Formula; Space group; System; Theory; Result
As1 Sb1 Se1 Te2; -; ultrathin sheet, both in-plane lattice constants changed by +6%; MACE-MPA-0 (machine-learned potential); lowest ω_opt(Γ) (< 0 if imaginary) -42.81 cm-1
Li6ZnO4; P42/nmc; -; MACE-MPA-0 (machine-learned potential); mean atomic volume 9 Å3/atom